{"formula": "ScGe2SbS5", "case": "two-dimensional (2D) nanosheet, isotropic in-plane strain of +1%", "xc": "DFT-PBEsol", "electron effective mass [m_e]": 2.28}